Compound  Symmetry  System  Method  Result
NaCuCO3  P21/m  -  r2SCAN+rVV10  density 3.65 g/cm³; energy above competing phases 19 meV/atom; cohesive energy 5.04 eV/atom
HgU₂O₇  No. 160  -  r2SCAN+D4  volume 12.8 Å³ per atom
BaIn₄Sn₄  No. 139  -  r2SCAN+rVV10  density 6.74 g/cm³; energy above competing phases 65 meV/atom; cohesive energy 3.19 eV/atom; states at Fermi level 0.23 per eV per atom
AlSnF5  Immm  -  DFT (r2SCAN)  energy of formation -3.15 eV per atom
Li₈Ca₃MgF₁₆  No. 129  compare: mixture  LDA against the same mixture  energy in LDA above the mixture of its competing phases 32 meV per atom
HfTiSi  I4/mmm  -  DFT (r2SCAN)  volume 17.2 Å³ per atom
Nb₃AsTe₃  No. 176  -  r2SCAN+rVV10  highest plasma frequency 2.22 eV; ratio of the highest to the middle plasma frequency 1.7
KAu₃Te₂  No. 164  -  hybrid DFT (HSE06)  calculated least direct gap 1.97 eV
In₃I₂Cl  No. 63  -  r2SCAN+rVV10  volume 33.8 Å³ per atom
Cs₃Bi (cesium bismuthide)  No. 225  -  r2SCAN+rVV10  net moment 0.00 μB per atom
GaGeSe  P-3m1  -  optB86b-vdW  calculated band gap 0.17 eV
YbTiN₂  No. 166  -  PBEsol, Reuss's bound at 300 K  Reuss bulk modulus at 300 K by PBEsol 211 GPa
Ti₂WS₈  No. 6  temperature: 300  r2SCAN+rVV10  lattice thermal conductivity in r2SCAN with dispersion forces at 300 K in the best direction 19.6 W/(m K); mean lattice thermal conductivity with one isotope of each element at 300 K by the Boltzmann equation in r2SCAN 12.37 W/(m K); share of the heat-carrying phonons' scattering that is by four-phonon collisions at 300 K by the Boltzmann equation in r2SCAN 12 %; free path beyond which half of the heat is carried at 300 K by the Boltzmann equation in r2SCAN 76.2 nm
CoBe₃  No. 139  -  DFT (r2SCAN)  energy of formation -0.19 eV per atom
L21 MgNi₂Sb  -  -  phonons alone in r2SCAN, at 300 K  mean free path of electrons at 300 K in r2SCAN 7.1 nm
CoSn₃PO₄  No. 160  -  r2SCAN+rVV10, calibrated  isomer shift of ¹¹⁹Sn 2.75 mm/s
LaPo (lanthanum polonide)  No. 225  -  DFT (r2SCAN)  resistivity at 300 K of a square wire 8 nm wide in r2SCAN 55.6 μΩ cm
C3N4  Cmcm  -  r2SCAN+rVV10 with independent particles and HSE06's gap, at long wavelengths  long-wave birefringence by independent particles 0.804; long-wave refractive index by independent particles 2.14
MgHgO₂  No. 166  -  r2SCANh  net moment 0.00 μB per atom
CsCl-type YbZn  -  -  isotropic Eliashberg theory in PBEsol  superconducting temperature by isotropic Eliashberg theory 0.0 K
NaBaRh4As4  Cmmm  -  r2SCAN+rVV10, for the best-conducting or the mean polarisation  energy of the lowest plasmon for the best-conducting or the mean polarisation 13.92 eV
Cs₂NaSb  No. 194  gap: own, wavelength: 589, thickness: 500  DFT (r2SCAN)  calculated height of the onset of absorption above the band gap 0.27 eV; calculated Kane energy of the transition across the least direct gap 0.00 eV; spread of the onset of absorption between polarisations 0.14 eV; absorption coefficient at 589 nm 32.90 per μm; limiting solar efficiency of a film 500 nm thick 22.0 %; refractive index at 589 nm 3.00
Nb12AlSiSb2  Fm-3  -  DFT (PBEsol)  bulk modulus 183 GPa
Tl₂Se (thallium(I) selenide)  No. 157  -  hybrid DFT (HSE06)  calculated least direct gap 1.48 eV
Nb₂SiI₂  No. 164  -  the learned potential PET-MAD, at its own relaxed structure and not DFT's  volume in a learned potential, at its own relaxed structure 25.50 Å³ per atom; formation energy in a learned potential, at its own relaxed structures -0.442 eV per atom; energy above rivals in a learned potential, at its own relaxed structures 230 meV per atom
HfTi2Se2S4  Cm  -  r2SCAN+D4  calculated Kane energy of the transition across the least direct gap 0.10 eV
MgTiO(PO₄)F  No. 19  -  DFT (PBEsol)  calculated least direct gap 2.96 eV
BaCu  No. 194  -  r2SCAN+rVV10  density 4.79 g/cm³; energy above competing phases -14 meV/atom; cohesive energy 3.20 eV/atom; states at Fermi level 0.51 per eV per atom
Cs3Ge2Br9  P3m1  -  r2SCAN+rVV10  energy of formation -1.29 eV per atom
Sr₃Ca₃P₂N₂  No. 155  -  DFT (PBEsol)  net moment 0.00 μB per atom
RbBiSe2  R-3m  -  hybrid DFT (HSE06)  calculated least direct gap 2.12 eV
ScI₃ (scandium iodide)  No. 148  -  r2SCAN+rVV10  highest vibration at Γ, without the longitudinal shift 256 cm⁻¹